Calculated properties

1. clean diamond(100)-(2×1) surface with symmetric dimers, C atom (in C2H5O; bonded to 3 H and C) of reacted EtOH (split into C2H5O (on C) and H (on C)), surface concentration Γ = 0.99 nm⁻²: PBEsol ΔSCF on r2SCAN+rVV10 geometries (remark: not checked against measurements; other products may be lower) core-level C 1s binding-energy shift (relative to C bonded to 3 H and C in gaseous EtOH) -0.39 eV
2. initially bare Mo(100), then modified (added Cl: 2.5 per nm²), recoil ejection of MoCl from the surface, kick along the outward normal to the group MoCl as a whole with ligands that it shared with its neighbours, which has 9 Mo-Mo and 1 Cl-Mo bonds to the surface and whose Mo lies 2.12 Å below the highest atom, 0.79 nm² cell at 0 K: PBEsol on r2SCAN geometries (remark: the same calculation in r2SCAN missed its lab check on differences between elements' cohesive energies) frozen-atom removal energy (to take neutral MoCl far away with every atom frozen) 8.90 eV
3. Re (rhenium) in P6_3/mmc, No. 194, substitutional Na atom (Na(Re)): optB86b-vdW on r2SCAN geometries (remark: not checked against measurements) solution energy (against bulk Na) 4.02 eV
4. Rh (elemental rhodium) in Fm-3m, No. 225, randomly distributed substitutional As on Rh sites, 2.9 defects per 100 lattice sites: PBEsol shortest distance from As to the nearest As 3.03 Å, shortest distance from As to the nearest Rh 2.51 Å, shortest distance from Rh to the nearest Rh 2.61 Å
5. bare Ir(111), ordered monolayer of the phosphonic acid C8H19O3P (R-PO(OH)2 → RPO3* + H2, R = octyl), 4.49 molecules per nm², 2 per cell: optB88-vdW on rev-vdW-DF2 geometries (remark: not checked against measurements; a thicker slab probably binds a little more strongly) reaction energy per molecule (from the uncoated surface and the gas, negative if favourable) -1.83 eV
6. amorphous InGaZnO_x (In/Ga/Zn molar ratio 2/1/2), H atom (of a hydroxyl; nearest O at 0.991 and 1.71 Å; its O has Zn at 2.02 Å (which has 5 O), In at 2.33 Å (5 O), In at 2.33 Å (5 O)) at interstitial H (charge -1; as a hydroxyl; nearest metals Zn at 2.5 Å, In at 2.7 Å, In at 2.8 Å, In at 3.0 Å and Zn at 3.1 Å): r2SCAN (remark: such values missed their lab check, which had only other elements; a learned potential made the glass; metals trap two of the electrons, and in HSE06 such forms are almost never as stable as charge +1; includes a lasting rearrangement of the glass) quadrupole coupling C_Q of ²H 0.219 MHz, field-gradient asymmetry η 0.03
7. acidic hydrolysis of the Si-Si bond of SiH(OH)2-SiH3 (Si cluster model) by H3O⁺(aq), 3 extra explicit H2O, [etchant] = 1 M, direct route, no adduct: ωB97M-V/C-PCM//B3LYP-D4 (remark: this method missed its lab check; probably too high, as the hydronium must stay beside the bond) Gibbs energy of the reactant complex relative to the separated reactants (25 °C) 30.1 kJ/mol, Gibbs energy of the transition state relative to the separated reactants (Si-O forms, Si-Si breaks and 3 H transfers, 25 °C) 160.1 kJ/mol, Gibbs energy of the product complex relative to the separated reactants (25 °C) -69.7 kJ/mol
8. (0001) surface of β-Si3N4 bearing 6.0 OH and 6.0 NH per square nanometer, band of the Si-O stretch of OH bonded to Si (3 modes per cell) at the reacting site after the step O-H* + Hf(NMe2)4 → O-Hf(NMe2)3* + HNMe2, in-plane cell area of 1.5 nm²: r2SCAN+rVV10 (remark: such values missed their lab check in r2SCAN+rVV10; the product may have lower forms) harmonic wavenumber of the band's lowest mode 905 cm-1, harmonic wavenumber of the band's highest mode 918 cm-1, harmonic wavenumber (as seen by a field normal to the surface) 917 cm-1, harmonic wavenumber (as seen by a field parallel to the surface) 910 cm-1
9. amorphous gallium zinc oxide with an atomic Ga:Zn ratio of 1:2, O atom (bonded to 2 Ga and 2 Zn; 2.79 Å from the defect) at an O vacancy holding one H (charge -1; as H on metal; the missing O was bonded to 2 Ga and 1 Zn; nearest metals Zn at 1.8 Å, Ga at 1.9 Å, Ga at 2.1 Å, Zn at 2.7 Å and Ga at 3.4 Å): r2SCAN (remark: not checked against measurements; a learned potential made the glass; metals trap two of the electrons, and in HSE06 such forms are almost never as stable as charge +1; without the cell's charged background, about 0.2 eV higher per unit of positive charge; with the core hole its sign may differ) initial-state O 1s binding-energy shift (relative to its element's mean in the defect-free film) -0.18 eV, initial-state O 1s binding-energy shift (relative to the same atom without the defect) -0.02 eV
10. amorphous InGaZnO4 with 6.9 OH per nm², band of the symmetric Si-O stretch of O bonded to Ga and Si (mixed with the Ga-O stretch of O bonded to Ga and Si; one mode per cell) at the reacting site after the step O-H* + O-SiH2(NEt2)* → (O)2SiH2* + HNEt2 (earlier: SiH2(NEt2)2 binds at O-H and loses NEt2 as HNEt2), 1.2 nm² cell: PBEsol (remark: not checked against measurements; one small patch, and a learned potential made the glass; the product may have lower forms; rough, from few k-points) infrared intensity (per cell, summed over both in-plane directions) 23 km/mol
11. bare TiSi2 (001) substrate (C54 phase), Br atom (bonded to Ti, and to Ti of the surface; Br-Ti 2.87 Å, Br-surface Ti 2.71 Å; one of 2 alike) of intact adsorbed TiBr4, surface concentration Γ = 0.64 nm⁻²: r2SCAN on r2SCAN+rVV10 geometries (remark: the thin slab distorts; the surface is metastable, as it has a lower form; partly dissociated, with a bond stretched by over 18%) Bader charge of Br (ground state) -0.64 e, Bader charge of Br (with the core hole, counting its charge) -0.03 e, adsorbate's gain of Bader electrons with the core hole (which overstates the charge transfer) 0.53
12. Ni(PF3)3* dissociation to Ni(PF3)2* + PF3* on Ni2Al3(10-11)-Al: optB88-vdW//rev-vdW-DF2 (remark: this method puts whole depositions too far uphill; an adsorbate has partly split) reaction energy (each species adsorbed separately) -2.03 eV